First-principles data

Calculations on an In atom (neighbours O at 2.12, 2.14, 2.21 and 2.31 Å; H at 1.80 Å; nearest metal In at 3.14 Å; 1.8 Å from the defect) at an O vacancy holding one H (charge -1; as H on metal; the missing O was bonded to 2 In and 2 Zn; nearest metals In at 2.0 Å, Zn at 2.0 Å, In at 2.5 Å, Zn at 2.8 Å and Ga at 3.6 Å) in amorphous InGaZnO4 with LAK on r2SCAN geometries (remark: such values missed their lab check, which had only other elements; a learned potential made the glass; it may ionize in a larger cell; metals trap two of the electrons, and in HSE06 such forms are almost never as stable as charge +1) yield a ¹¹⁵In nuclear quadrupole coupling constant (C_Q) of -298 MHz and a quadrupolar asymmetry parameter η_Q of 0.82.